First-principles data

Pd5Pt3 (R-3m); DFT-r2SCAN (remark: the magnetic order is undecided); net moment 0.3 μB per atom
Ag2CaSe2 (P-3m1); rev-vdW-DF2; net moment 0.0 μB per atom